First-principles data

[PET-OMAD-S (machine-learned potential)] In2PAs (space group P-4m2), neutral As vacancy, 32-atom cell, from the pure elements: formation energy E_f = 2.3 eV
[SCAN] WS2O (space group P4/mmm): electronic DOS in a window of about ±0.4 eV centered on the Fermi energy = 0.290 states/eV per atom
[revPBE+D3(BJ)] gallium(II) selenide (GaSe), 2D sheet: CBM depth below vacuum = 3.3 eV
[PET-OMAD-S (machine-learned potential)] Li₃Pb (space group Fm3̄m), Li(Pb)[0], 32-atom supercell, Pb-rich conditions: formation energy E_f = 1.4 eV